compound, symmetry, case, functional, calculated energy gap between occupied and unoccupied states [eV]
Ga2NP, "P3m1, #156", "neutral Ga-on-P antisite defect (site 3 of 3), supercell of 36 atoms", RPBE, 0.000
InB2AlP4, "Amm2, #38", "Si at the Al position (site 1 of 2), sublattice concentration 1/4", PBEsol, 0.000
Mo4SSeTe6, "P3m1, #156", "neutral vacancy on the Mo sublattice (site 2 of 4), supercell of 36 atoms", rev-vdW-DF2, 0.000
Zn6S2Se3Te, "P3m1, #156", "neutral vacancy on the Zn sublattice (site 5 of 6), supercell of 36 atoms", PBE, 0.000
titanium tin sulfide Ti3SnS8, -, two-dimensional crystal, r²SCAN+rVV10, 0.097
scandium indium aluminum nitride Sc3In2AlN6, "P4mm, #99", "neutral vacancy on the Sc sublattice (site 2 of 3), supercell of 48 atoms", vdW-DF2, 0.000
Co2GeSi, "P2_1, #4", -, PBE, 0.000
hafnium titanium sulfide HfTiS4, "P-3m1, #164", "As at the S position (next to 3 Ti), sublattice concentration 1/16", PBE+D3(BJ), 0.000